Task: estimate the DFT (PBEsol) result for cubic V3Ni (space group #223) (on the lattice of V3Ir).
Answer: density of states within about 0.2 eV of the Fermi energy 1.600 states/eV per atom

Task: estimate the PET-OMAD-S+D3(BJ) (machine-learned potential) result for orthorhombic AsNS2Cl6 (space group #71) (remark: without LO-TO splitting).
Answer: top zone-centre optical mode 1496 1/cm

Task: estimate the DFT (PBEsol) result for NiPt3Si8 (space group Pm-3m) (-1.2% biaxial strain in the (110) plane) (remark: doubtful).
Answer: RI at 589 nm 3.586 and 589 nm extinction coefficient 2.187

Q: What does DFT (PBEsol) give for monoclinic C12H30I4N2 (space group #12) (at 1.5 GPa) (remark: doubtful)?
A: The harmonic average of the effective mass of holes over crystal directions is 5.626 m₀.

Task: estimate the DFT (r2SCAN) result for RbKGeF6 (space group P312).
Answer: C33 16.76 GPa, C44 10.05 GPa, Voigt-Reuss-Hill Poisson ratio ν_VRH 0.322, longitudinal sound velocity v_l (polycrystalline) 3.260 km s⁻¹, isotropic aggregate V_S 1.671 km s⁻¹ and Debye temperature from elastic constants 209.2 K

Task: estimate the DFT (PBEsol) result for CsGeBiBr6 (space group P312).
Answer: C33 10.63 GPa, C44 4.82 GPa, Voigt-Reuss-Hill Poisson ratio ν_VRH 0.357, longitudinal sound velocity v_l (polycrystalline) 1.991 km s⁻¹, isotropic aggregate V_S 0.939 km s⁻¹ and Debye temperature from elastic constants 91.48 K

Task: estimate the GAM result for K2TiN2 (space group P-3m1).
Answer: bulk modulus B 42 GPa

Task: estimate the WC result for tetragonal HfPd2 (space group #139).
Answer: density of states within about 0.2 eV of the Fermi energy 0.608 states/eV per atom and ⟨v_F⟩ 4.352 10⁵ m/s

Q: What does PET-OMat-S (machine-learned potential) give for Pb7S5Se2 (space group R-3m) (remark: without LO-TO splitting)?
A: The top zone-centre optical mode is 221 1/cm.

Q: What does hybrid DFT (HSE06) give for cubic BaSrInSbO6 (space group #216) (on the lattice of BaSrNiSbO6)?
A: The computed electronic band gap is 4.34 eV.

Task: estimate the mBJ result for monoclinic Rh2BiAsS2 (space group #4).
Answer: harmonic average of the effective mass of holes over crystal directions 0.437 m₀

Task: estimate the DFT (r2SCAN) result for Zr2Ta2C3 (space group C2/m).
Answer: density of states within about 0.2 eV of the Fermi energy 0.298 states/eV per atom, shear modulus (VRH average) 136.3 GPa, E_VRH 340.5 GPa, Voigt-Reuss-Hill Poisson ratio ν_VRH 0.249, longitudinal sound velocity v_l (polycrystalline) 6.323 km s⁻¹ and isotropic aggregate V_S 3.654 km s⁻¹